DFT results

crystal, space group, method, mean atomic volume [Å³ per atom]
ordered CdS0.5Se0.5, R3m, Stillinger-Weber (force field), 26.2
WRuN2, Cc, DFT-PBEsol, 10.4